Calculated properties

S(P) in Cu3Zn3P4 [P-43m, No. 215] (6.25% S substitution) was studied in DFT (PBE), where its electronic density of states near the Fermi level (within about 0.4 eV) equals 0.389 states/eV per atom. Within MS2, HfTi2NiSi4 [Pm, No. 6] is found to have an electronic density of states near the Fermi level (within about 0.4 eV) of 0.540 states/eV per atom.